DFT results

- Ni-Ga-Al compound Ni$_{5}$Ga$_{2}$Al in Cmmm, orthorhombic: DFT-r2SCAN number of 3d electrons per nickel atom in filled states 8.9, E$_{F}$-referenced center of mass of the occupied Ni 3d partial DOS -2.16 eV, number of 4s electrons per gallium atom in filled states 1.2, E$_{F}$-referenced center of mass of the occupied Ga 4s partial DOS -7.71 eV, number of 4p electrons per gallium atom in filled states 2.5, E$_{F}$-referenced center of mass of the occupied Ga 4p partial DOS -4.56 eV
- YAuZn2 in Cmcm: DFT-r2SCAN (remark: metallic, and in good metals electrons carry most of the heat) bulk/shear modulus ratio 3.00, longitudinal sound velocity v$_{L}$ 3.88 km s⁻¹, shear sound velocity 1.86 km s⁻¹, mean sound velocity v$_{m}$ 2.10 km s⁻¹, Θ$_{D}$ 235 K, theoretical minimum κ$_{L}$ 0.60 W/(m K)
- Ca-Rh-Pd-Al compound CaRhPdAl$_{5}$ in Imm2, orthorhombic: DFT-r2SCAN electric field gradient V$_{zz}$ at Pd -2.49 ×10²¹ V/m², η$_{Q}$(Pd) 0.61, Pd quadrupolar coupling constant C$_{Q}$ (absolute value) 39.7 MHz, maximum palladium nuclear quadrupole resonance (NQR) frequency 11.2 MHz
- Ca-Ag compound Ca$_{3}$Ag$_{2}$ in P4/mbm, tetragonal: DFT-r2SCAN number of 4d electrons per silver atom in filled states 9.9, E$_{F}$-referenced center of mass of the occupied Ag 4d partial DOS -5.06 eV
- iron gallium germanide (Fe$_{5}$GaGe$_{2}$) in I4/mmm, tetragonal: DFT-r2SCAN shortest Fe–Fe distance 2.62 angstrom, shortest Fe–Ge distance 2.62 angstrom, shortest Ga–Ge distance 2.62 angstrom
- InBr$_{2}$Cl in C2, monoclinic: r²SCAN+rVV10 elastic stiffness constant C$_{11}$ 41.9 GPa, elastic stiffness constant C$_{12}$ 16.2 GPa, elastic stiffness constant C$_{13}$ 5.0 GPa, elastic stiffness constant C$_{22}$ 39.8 GPa, elastic stiffness constant C$_{23}$ 6.1 GPa, elastic stiffness constant C$_{33}$ 22.6 GPa
- Ba-Pt-Sn compound Ba$_{2}$PtSn$_{3}$ in Fmmm, orthorhombic: DFT-r2SCAN density of states at the Fermi energy including spin-orbit interaction 0.48 per eV per atom
- rubidium thallium chloride (RbTlCl$_{2}$) in P4/mmm, tetragonal: r²SCAN shifted to the HSE06 gap + SOC n$_{∞}$ 2.00, electronic part of the relative permittivity (ε$_{el}$) 3.99, 589 nm refractive index 2.08, birefringence Δn at long wavelengths 0.004, birefringence at a wavelength of 589 nm 0.005, constringence 16
- yttrium nickel aluminum germanide (Y$_{4}$Ni$_{2}$AlGe$_{4}$) in C2/m, monoclinic: DFT-r2SCAN absorptive part ε$_{2}$ of the interband dielectric function averaged from 800 to 2500 nm 22
- scandium indium titanium sulfide (Sc$_{3}$In$_{3}$TiS$_{8}$) in R-3m, rhombohedral: DFT-r2SCAN wavelength of the dip in R(λ) 550 nm, reflectance at the dip 29 %
- Rb$_{2}$NaBP$_{2}$ in C2/m, monoclinic: r²SCAN+rVV10 conduction-band effective mass at 5° from the a axis 0.55 m₀, electron effective mass along b 1.1 m₀, electron effective mass m$_{e}$* at 5° from the (001) normal 2.5 m₀
- gadolinium copper oxide (GdCu$_{2}$O$_{4}$) in C2/c, monoclinic: DFT-r2SCAN electron density-of-states effective mass 1.6 m₀, N$_{c}$ at room temperature 5.2e+19 per cm³, gap to the next-higher conduction band in the same spin channel 0.47 eV, hole mass 5.9 m₀, hole DOS effective mass 8.2 m₀, effective density of states for holes at room temperature 5.9e+20 per cm³
- Y-Rh-Ag compound Y$_{2}$Rh$_{2}$Ag in P4/mbm, tetragonal: DFT-r2SCAN ρλ along the worst axis 18.2 ×10⁻¹⁶ Ω m²
- lithium mercury sulfide (Li$_{2}$HgS$_{2}$) in C2/m, monoclinic: DFT-r2SCAN avg. Bader charge (Li) 0.89 e, avg. Bader charge (Hg) 0.49 e, avg. Bader charge (S) -1.13 e
- scandium tin arsenide (Sc$_{5}$Sn$_{3}$As) in P6$_{3}$/mcm, hexagonal: DFT-r2SCAN density of states at the Fermi energy including spin-orbit interaction 0.33 per eV per atom
- Ag3AuSn6 in P21/c: DFT-r2SCAN Fermi-level DOS projected onto Ag 4d orbitals (per eV per Ag atom) 0.063, Fermi-level DOS projected onto Au 5d orbitals (per eV per Au atom) 0.094, Fermi-level DOS projected onto Sn 5s orbitals (per eV per Sn atom) 0.084, Fermi-level DOS projected onto Sn 5p orbitals (per eV per Sn atom) 0.50